Simulation summary

Q: What does BLYP give for a neutral Li vacancy in LiAg2 [P2/m] (24-atom cell, Li-rich) (remark: doubtful: it includes the strain energy of another functional's geometry)?
A: The E<sub>f</sub> is 0.9 eV.